* an isolated pair of neutral O and S atoms, lowest electronic state found, the interaction energy over the bare nuclei's repulsion: scalar-relativistic r²SCAN (remark: not checked against measurements) screening function χ at an internuclear separation of 0.35 Å 0.164, screening function χ at an internuclear separation of 0.4 Å 0.133, screening function χ at an internuclear separation of 0.45 Å 0.111, screening function χ at an internuclear separation of 0.5 Å 0.0935, screening function χ at an internuclear separation of 0.6 Å 0.0693, screening function χ at an internuclear separation of 0.7 Å 0.0469
* two-atom system of uncharged Si and La in free space, lowest electronic state found, interaction energy divided by the bare nuclear Coulomb repulsion: scalar-relativistic r²SCAN (remark: not checked against measurements) screening function χ at an internuclear separation of 0.6 Å 0.0430, screening function χ at an internuclear separation of 0.7 Å 0.0301, screening function χ at an internuclear separation of 0.8 Å 0.0216, screening function χ at an internuclear separation of 0.9 Å 0.0163
* two-atom system of uncharged Ba and Pt in free space, lowest electronic state found, interaction energy divided by the bare nuclear Coulomb repulsion: scalar-relativistic r²SCAN (remark: not checked against measurements; lacks spin-orbit coupling, which matters here) screening function χ at an internuclear separation of 2 Å -8.53e-05, screening function χ at an internuclear separation of 2.2 Å -0.000165
* two-atom system of uncharged K and Re in free space, lowest electronic state found, interaction energy divided by the bare nuclear Coulomb repulsion: scalar-relativistic r²SCAN (remark: not checked against measurements) screening function χ at an internuclear separation of 0.3 Å 0.120, screening function χ at an internuclear separation of 0.35 Å 0.0933, screening function χ at an internuclear separation of 0.4 Å 0.0734, screening function χ at an internuclear separation of 0.45 Å 0.0580, screening function χ at an internuclear separation of 0.5 Å 0.0463, screening function χ at an internuclear separation of 0.6 Å 0.0307
* two-atom system of uncharged Mn and Re in free space, lowest electronic state found, interaction energy divided by the bare nuclear Coulomb repulsion: scalar-relativistic r²SCAN (remark: not checked against measurements) screening function χ at an internuclear separation of 0.7 Å 0.0178, screening function χ at an internuclear separation of 0.8 Å 0.0113, screening function χ at an internuclear separation of 0.9 Å 0.00724
* an isolated pair of neutral P and Bi atoms, lowest electronic state found, the interaction energy over the bare nuclei's repulsion: scalar-relativistic r²SCAN (remark: not checked against measurements) screening function χ at an internuclear separation of 0.3 Å 0.124, screening function χ at an internuclear separation of 0.35 Å 0.0976, screening function χ at an internuclear separation of 0.4 Å 0.0780, screening function χ at an internuclear separation of 0.45 Å 0.0627, screening function χ at an internuclear separation of 0.5 Å 0.0510, screening function χ at an internuclear separation of 0.6 Å 0.0350
* two-atom system of uncharged Ti and Ga in free space, lowest electronic state found, interaction energy divided by the bare nuclear Coulomb repulsion: scalar-relativistic r²SCAN (remark: not checked against measurements) screening function χ at an internuclear separation of 0.25 Å 0.190, screening function χ at an internuclear separation of 0.3 Å 0.148, screening function χ at an internuclear separation of 0.35 Å 0.118, screening function χ at an internuclear separation of 0.4 Å 0.0963, screening function χ at an internuclear separation of 0.45 Å 0.0767, screening function χ at an internuclear separation of 0.5 Å 0.0602
* two-atom system of uncharged Ne and Fe in free space, lowest electronic state found, interaction energy divided by the bare nuclear Coulomb repulsion: scalar-relativistic r²SCAN (remark: not checked against measurements) screening function χ at an internuclear separation of 1 Å 0.0117, screening function χ at an internuclear separation of 1.1 Å 0.00807, screening function χ at an internuclear separation of 1.2 Å 0.00554, screening function χ at an internuclear separation of 1.3 Å 0.00375, screening function χ at an internuclear separation of 1.4 Å 0.00247, screening function χ at an internuclear separation of 1.5 Å 0.00164
* two-atom system of uncharged La and Tl in free space, lowest electronic state found, interaction energy divided by the bare nuclear Coulomb repulsion: scalar-relativistic r²SCAN (remark: not checked against measurements) screening function χ at an internuclear separation of 0.4 Å 0.0572, screening function χ at an internuclear separation of 0.45 Å 0.0452, screening function χ at an internuclear separation of 0.5 Å 0.0364, screening function χ at an internuclear separation of 0.6 Å 0.0241, screening function χ at an internuclear separation of 0.7 Å 0.0163, screening function χ at an internuclear separation of 0.8 Å 0.0113
* two-atom system of uncharged Kr and Lu in free space, lowest electronic state found, interaction energy divided by the bare nuclear Coulomb repulsion: scalar-relativistic r²SCAN (remark: not checked against measurements) screening function χ at an internuclear separation of 3.75 Å 1.66e-06
* two-atom system of uncharged He and Mg in free space, lowest electronic state found, interaction energy divided by the bare nuclear Coulomb repulsion: scalar-relativistic r²SCAN (remark: not checked against measurements) screening function χ at an internuclear separation of 3.25 Å 0.000551
* two-atom system of uncharged Cr and Ni in free space, lowest electronic state found, interaction energy divided by the bare nuclear Coulomb repulsion: scalar-relativistic r²SCAN (remark: not checked against measurements) screening function χ at an internuclear separation of 0.25 Å 0.190, screening function χ at an internuclear separation of 0.3 Å 0.147, screening function χ at an internuclear separation of 0.35 Å 0.116, screening function χ at an internuclear separation of 0.4 Å 0.0943, screening function χ at an internuclear separation of 0.45 Å 0.0747, screening function χ at an internuclear separation of 0.5 Å 0.0578
* two-atom system of uncharged Zr and Tc in free space, lowest electronic state found, interaction energy divided by the bare nuclear Coulomb repulsion: scalar-relativistic r²SCAN (remark: not checked against measurements) screening function χ at an internuclear separation of 0.3 Å 0.125, screening function χ at an internuclear separation of 0.35 Å 0.0989, screening function χ at an internuclear separation of 0.4 Å 0.0805, screening function χ at an internuclear separation of 0.45 Å 0.0636, screening function χ at an internuclear separation of 0.5 Å 0.0507, screening function χ at an internuclear separation of 0.6 Å 0.0340
* two-atom system of uncharged In and Ir in free space, lowest electronic state found, interaction energy divided by the bare nuclear Coulomb repulsion: scalar-relativistic r²SCAN (remark: not checked against measurements) screening function χ at an internuclear separation of 0.4 Å 0.0611, screening function χ at an internuclear separation of 0.45 Å 0.0476, screening function χ at an internuclear separation of 0.5 Å 0.0379, screening function χ at an internuclear separation of 0.6 Å 0.0250, screening function χ at an internuclear separation of 0.7 Å 0.0167, screening function χ at an internuclear separation of 0.8 Å 0.0112
* an isolated pair of neutral V and Xe atoms, lowest electronic state found, the interaction energy over the bare nuclei's repulsion: scalar-relativistic r²SCAN (remark: not checked against measurements) screening function χ at an internuclear separation of 0.3 Å 0.133, screening function χ at an internuclear separation of 0.35 Å 0.105, screening function χ at an internuclear separation of 0.4 Å 0.0842, screening function χ at an internuclear separation of 0.45 Å 0.0689, screening function χ at an internuclear separation of 0.5 Å 0.0561, screening function χ at an internuclear separation of 0.6 Å 0.0368
* two-atom system of uncharged Sc and In in free space, lowest electronic state found, interaction energy divided by the bare nuclear Coulomb repulsion: scalar-relativistic r²SCAN (remark: not checked against measurements) screening function χ at an internuclear separation of 0.3 Å 0.140, screening function χ at an internuclear separation of 0.35 Å 0.110, screening function χ at an internuclear separation of 0.4 Å 0.0884, screening function χ at an internuclear separation of 0.45 Å 0.0720, screening function χ at an internuclear separation of 0.5 Å 0.0595, screening function χ at an internuclear separation of 0.6 Å 0.0411